Calculated properties

PBE gives buetschliite (K2CaC2O6) (-1% biaxial strain in the (0001) plane) an electron effective mass of 0.71 electron masses.
PBEsol gives spinel CdAl2O4 an electron effective mass of 0.30 electron masses.
PBEsol gives Ba2Zr6BCl17 (No. 87) an electron effective mass of 1.78 electron masses.
r²SCAN+rVV10 gives SnGeSiO6 (No. 3) an electron effective mass of 0.49 electron masses.
PBEsol predicts that HfGeO4 (No. 166) has an electron effective mass of 0.73 electron masses.
PBE gives Y3TlZnP4 (P-43m) (-0.8% uniaxial strain along [111]) an electron effective mass of 0.67 electron masses.
BLYP gives Al2Te3 (R3) (+3% shear strain between [1-100] and [0001]) an electron effective mass of 0.16 electron masses.
PBEsol gives InBN2 (No. 115) an electron effective mass of 0.16 electron masses.